amorphous Ga-Zn mixed oxide with a molar Ga-to-Zn ratio of 1:5, metal with a share of the trapped electrons at an O vacancy holding one H (charge -1; with two electrons trapped on metals)
functional: LAK ΔSCF on r²SCAN geometries
remark: not checked against measurements; a learned potential made the glass; some sites may ionize in a larger cell; most sites are probably less stable than at charge +1
1-standard-deviation spread of the Ga 2p XPS chemical shift over the 14 sites at which that atom is gallium: 0.24 eV

amorphous oxide with a metal composition of In:Ga:Zn = 1:2:1, nearest metal to an H on metal at an O vacancy holding two H (charge +2)
functional: LAK ΔSCF on r²SCAN geometries
remark: not checked against measurements; a learned potential made the glass; some sites include a lasting rearrangement of the glass
1-standard-deviation spread of the Ga 2p XPS chemical shift over the 4 sites at which that atom is gallium: 0.17 eV

amorphous InGaZnO4 (cooled at 270 K/ps), metal atom (of those within 4 Å) whose 1s level changes most at interstitial H (charge +1)
functional: r²SCAN ΔSCF
remark: not checked against measurements; a learned potential made the glass; some sites include a lasting rearrangement of the glass
1-standard-deviation spread of the Ga 2p XPS chemical shift over the 14 sites at which that atom is gallium: 0.20 eV
1-standard-deviation spread of the Zn 2p XPS chemical shift over the 13 sites at which that atom is zinc: 0.29 eV